Ta (space group Im3̄m), substitutional lead by r2SCAN + defect scattering theory => residual resistivity per atomic percent in the dilute limit 7.10 μΩ cm per at.%